First-principles data

Task: estimate the r²SCAN result for ZrTa2Al in P4mm.
Answer: interband ε2 at 0.5 eV 34, interband ε2 at 0.75 eV 40, interband ε2 at 1 eV 31, interband ε2 at 1.25 eV 32, interband ε2 at 1.5 eV 26 and interband ε2 at 2 eV 26

Task: estimate the r²SCAN result for LaPdSn3 in #107.
Answer: interband ε2 at 3 eV 16 and interband ε2 at 5 eV 7.5

Task: estimate the r2SCAN+rVV10 result for RhTiTe4 in #12.
Answer: interband ε2 at 3 eV 13 and interband ε2 at 5 eV 6.5

Q: What does r²SCAN give for Sr2AgAu6Al in C2/m?
A: The interband ε2 at 0.5 eV is 68, the interband ε2 at 0.75 eV is 38, the interband ε2 at 1 eV is 29, the interband ε2 at 1.25 eV is 25, the interband ε2 at 1.5 eV is 20 and the interband ε2 at 2 eV is 16.